rev-vdW-DF2 run on bare Si(001)-2×1, band of the wag of SiH2 bonded to two Si (one mode per cell) at the reacting site after the step SiH2(g) → SiH2* (at the two atoms of one dimer (bare Si and bare Si)), simulation cell of 2.4 nm² (remark: the product may have lower forms) finished: harmonic frequency = 542 1/cm